{"compound": "Fe14O21·3H2O", "space_group": "C2, No. 5", "method": "r2SCAN+U+rVV10", "magnetic moment per atom [Bohr magnetons per atom]": 0.00}